DFT results

At the DFT-r2SCAN level, Mg₄Pd₁₅Cu (P4/mmm) shows an absorption cross section per particle volume (C_abs/V) for a small sphere immersed in water, 400 to 700 nm of 18 μm²/μm³ and an absorption cross section per particle volume (C_abs/V) for a small sphere immersed in water, 700 to 1350 nm of 4.6 μm²/μm³.
According to DFT-r2SCAN, Pd5Sn2 (Cccm) has an absorption cross section per particle volume (C_abs/V) for a small sphere immersed in water, 400 to 700 nm of 20 μm²/μm³ and an absorption cross section per particle volume (C_abs/V) for a small sphere immersed in water, 700 to 1350 nm of 5.1 μm²/μm³.
At the DFT-r2SCAN level, SrPd₂SnBi (P4/nmm) shows an absorption cross section per particle volume (C_abs/V) for a small sphere immersed in water, 400 to 700 nm of 32 μm²/μm³ and an absorption cross section per particle volume (C_abs/V) for a small sphere immersed in water, 700 to 1350 nm of 5.8 μm²/μm³.
At the DFT-r2SCAN level, YPtAu (Cmcm) shows an absorption cross section per particle volume (C_abs/V) for a small sphere immersed in water, 400 to 700 nm of 15 μm²/μm³ and an absorption cross section per particle volume (C_abs/V) for a small sphere immersed in water, 700 to 1350 nm of 7.5 μm²/μm³.